First-principles data

Task: estimate the HSE06 on r2SCAN+rVV10 geometries result for Ca-doped zinc-blende ZnS (4.17% of cations replaced) (stress-free, one quasi-random Zn46Ca2S48 cell) (remark: not checked against measurements).
Answer: highest filled level relative to the wurtzite phase's (aligned at the anions) -0.01 eV and lowest empty level relative to the wurtzite phase's (aligned at the anions) -0.08 eV